First-principles data

PBE0-D3(BJ) on r2SCAN+rVV10 geometries gives the reaction Si-N + HF → Si-F + H-N of one molecule with one Si-N bond in Si3N4 glass (at one 1.74 Å bond picked as typical, with the attacked Si bonded to 4 N, and the leaving N to 3 Si at angles of 93° and 145° to the bond) (remark: a learned potential made the glass) a calculated Γ-point band gap of the cell before the molecule is introduced of 5.20 eV.
r2SCAN+rVV10 predicts that the etch step Cl(g) → Cl (on its neighbour Si), with the surface's Ge-Si (the named bond) parted (the first reaction of Cl• near the Ge-Si dimer bond of (*Si)2(*SiCl)GeCl; Ge in place of the reacting Si atom) on Si(100)-(2×1):Cl with one Cl on each dimer atom (1.18 nm² cell) (remark: the path was followed in a higher electronic state) has a bond length of the newly formed Si–Cl bond in the product state of 2.07 Å.
RPBE//rev-vdW-DF2 gives the reaction CO* → C* + O* on Al-terminated θ-CuAl2(001) a reaction barrier measured from the adsorbed reactant of 0.49 eV and an Ea,app (from the gas-phase reactant) of 0.28 eV.
PBE0-D3(BJ)/SMD//B3LYP-D4 gives the breaking of the Si-N bond by H2PO4⁻(aq) in SiN_x modeled as the cluster SiF3-N(SiH3)2 (3 further explicit waters, etchant at 1 mol/L, associative path) (remark: this method missed its lab check) an Int3 adduct free energy vs. free reactants (25 °C) of 4.9 kJ mol⁻¹, a free energy of the H-transfer transition state TS4 relative to the isolated reactants at 25 °C of 10.8 kJ mol⁻¹, a Gibbs free energy change from the separated reactants to the fourth intermediate (an adduct) at 25 °C of -11.0 kJ mol⁻¹, a Gibbs free energy of the fifth intermediate (adduct) relative to the separated reactants at 25 °C of -16.0 kJ mol⁻¹, a ΔG(isolated reactants → TS6) at 25 °C with the Si-N bond breaking in TS6 of -9.6 kJ mol⁻¹ and a Gibbs free energy of the product complex relative to the separated reactants at 25 °C of -34.1 kJ mol⁻¹.
PBE0-D3(BJ)/SMD//B3LYP-D4 with no outer waters predicts that the aqueous conversion of [Cu(C2H7NO)(H2O)2]⁺ (T-shaped, singlet, ligand bound by 1 amine N, protonated at alcohol O) to [Cu(C2H7NO)(H2O)]⁺ (T-shaped, singlet, ligand bound by 1 alcohol OH and 1 amine N, protonated at coordinated alcohol O) (balanced by liquid water; ligand, in any protonation state: ethanolamine) (remark: not checked against measurements) has a standard Gibbs free energy change at 25 °C of -9.9 kJ mol⁻¹.
PBE0-D3(BJ) on r2SCAN+rVV10 geometries predicts that one Ne atom in a-C:H with 36 at.% H (modeled as C96H54) (at one cell's bottleneck, in a ring of 27 C atoms, centred 1.46 Å from the nearest atom of the undisturbed glass, closest contact Ne to H 1.97 Å) (remark: not checked against measurements; the glass is a bond-switching model) has an activation energy for permeation, from the gas phase to the top of the easiest path through the glass of 0.89 eV and a diffusion activation energy ED (maximum along the most favourable pathway through the glass, measured from the most stable site) of 0.84 eV.
HSE06 on r2SCAN geometries gives the coherent (111) twin boundary in ZnTe (zinc telluride) [No. 216] (a rotation twin, under 2% compressive biaxial strain in the plane, repeated every 36 Å) (remark: not checked against measurements) a calculated bandgap of the fault-free crystal of 2.285 eV.
hybrid DFT (HSE06) predicts that oxygen vacancy (V_O) close to the interface between amorphous SiO2 and amorphous InGaZnO4 (model 2) (0.4 Å into the amorphous SiO2 from interface 1, at a site bonded to 2 In + 1 Si) (remark: one site in one model; a metastable level; includes a wider rearrangement of the stack; this method missed its lab check; includes rebonding) has a vertical trap level ET − EV(a-InGaZnO4) for charge +1 → 0 of 2.98 eV, a relaxation energy after the vertical transition from charge +1 to 0 of 1.59 eV, a vertical trap level ET − EV(a-InGaZnO4) for charge 0 → +1 of 0.12 eV, a relaxation energy after the vertical transition from charge 0 to +1 of 1.26 eV and a ΔQ = (Σ mi ΔR_i²)^½ between charge states +1 and 0 of 9.2 amu^½ Å.
RPBE gives H at the Cu(111)‖3C-SiC(111) coincidence interface, SiC being Si-terminated (one solute atom per 0.72 nm², matched at 13:9 surface cells, rotated by 13.9°, SiC strained by -1.4% and -1.4%) (remark: the same calculation in r2SCAN missed its lab check; an idealized interface, with no sites tried inside the SiC; the conductor would break within itself first) a Δ(2γ_int) per solute atom in the Rice-Wang model, solute on the Cu fracture surface (negative = embrittling) of -0.50 eV.
transition-state theory on PBEsol with r2SCAN+rVV10's prefactor gives one Cu adatom on Cu(111) with substitutional Ti at x = 0.25 in the first atomic layer (remark: not checked against measurements; the added element's arrangement is assumed) a surface-diffusion hop rate per path, lowest-barrier direction, 25 °C of 69000 s⁻¹, a surface-diffusion hop rate per path, lowest-barrier direction, 100 °C of 2.3e+06 s⁻¹, a surface-diffusion hop rate per path, lowest-barrier direction, 250 °C of 1.3e+08 s⁻¹ and a surface-diffusion hop rate per path, lowest-barrier direction, 400 °C of 1.2e+09 s⁻¹.
RPBE on r2SCAN geometries predicts that Mn on Sc's site at the superlattice intrinsic stacking fault on (111) in Al3Sc [Pm-3m] (with a shift of 1/3[-1-12]) (remark: not checked against measurements; the reference site may not be converged) has a segregation energy at the site closest to the fault plane (negative = bound) of -0.157 eV.
DFT (PBEsol) predicts that polar orthorhombic (Pca21) Hf0.5Zr0.5O2 with Lu on 6.25% of the cation sites and compensating vacancies on 1.56% of the O sites ((111) film at +2% biaxial strain, one quasi-random Hf15Zr15Lu2O63 cell, single domain, axis 1 the long one and 3 along the polarization as counted from fluorite) (remark: not checked against measurements) has a C44 of 73 GPa, a C55 of 57 GPa and a C66 of 95 GPa.
r2SCAN+rVV10//rev-vdW-DF2 predicts that SiClI2(a) → SiI2(a) + Cl(a) on the Si-terminated (110) face of Mo3Si (remark: not checked against measurements) has a ΔE_rxn (species adsorbed separately) of 0.32 eV.
ωB97M-V//r2SCAN+rVV10 predicts that atomic Cl adsorbed on α-quartz SiO2(10-10) with 7.6 vicinal silanols per nm² (coverage 0.76 per nm²) (remark: the same calculation in r2SCAN+rVV10 missed its lab check) has an Ead (negative values indicate attraction to the surface) of -0.18 eV and an Ead referenced to 0.5 Cl2 of 1.07 eV.
TASK gives interstitial H atom in the vicinity of the a-Al2O3/a-InGaZnO4 interface (5.2 Å into the amorphous Al2O3 from interface 2, bonded to 1 O at charge +1, bonded to 3 Al at charge -1) (remark: one site in one model; one charge is only metastable; its depth differs with its charge; the same calculation in HSE06 missed its lab check) a (+1/-1) charge transition level above the VBM of amorphous InGaZnO4 of 3.01 eV.
r2SCAN+rVV10 gives one Ar atom in organosilicate glass (SiCOH) with 25% of its bridges as Si-CH2-Si (Si32C16O48H32 model) (remark: not checked against measurements; the glass is a bond-switching model) a ΔE_sol (free gas → lowest-energy site, negative if exothermic, median over 5 cells) of -0.23 eV and a median solution energy over 5 cells with zero-point correction (most favourable site in each, relative to the free gas, negative if bound) of -0.23 eV.